Simulation summary

1. H3PO4-mediated Si–N bond breaking with H3O⁺ participation in the Si(OH)F2-NHSiH3 cluster model of SiN_x in aqueous media, 3 extra explicit H2O, [preassociated etchant] = 1 M, associative mechanism: LC-ωPBE-D3(BJ)/SMD//B3LYP-D4 (remark: this method missed its lab check; no saddle was found, so a constrained structure stands in for it) free energy at 25 °C of the third activated complex (cleavage of the Si-N bond) with the separated reactants taken as zero 21.4 kJ mol⁻¹
2. breaking of the Si-N bond by OH⁻(aq) in SiN_x modeled as the cluster SiF3-NHSi(NH2)3, 3 extra explicit H2O, [etchant] = 1 M, associative pathway: r2SCAN-D4/SMD//B3LYP-D4 (remark: this method missed its lab check; in ωB97M-V/SMD it lies below a neighboring minimum, so is no barrier from that side) Gibbs free energy of TS3 (H transfer) relative to the separated reactants at 25 °C -32.4 kJ mol⁻¹
3. cleavage of the In–P bond by HF in water for the In(OH)2(H2O)-PH2 cluster model of InP, 6 additional explicit water molecules, 1 M etchant, pathway in which the metal first binds the incoming group: LC-ωPBE-D3(BJ)/SMD//B3LYP-D4 (remark: this method missed its lab check; no saddle was found, so a constrained structure stands in for it; includes the metal's uptake of water; the metal may hold too few waters) free energy at 25 °C of the third activated complex (cleavage of the In-P bond) with the separated reactants taken as zero -5.8 kJ mol⁻¹
4. cleavage of the Zr–O bond by H2SO4 in water for the Zr(OH)3-OZr(OH)3 cluster model of ZrO2, explicit solvation by 3 extra waters, 1 molar etchant in preassociated form, bond from metal to entering group formed first: ωB97M-V/SMD//B3LYP-D4 (remark: this method missed its lab check; in ωB97M-V/SMD it lies below a neighboring minimum, so is no barrier from that side; includes the metal's uptake of water; the metal may hold too few waters; forms with a further bridge, which can be much lower, were left out) Gibbs free energy of TS3 (H transfer) relative to the separated reactants at 25 °C -128.7 kJ mol⁻¹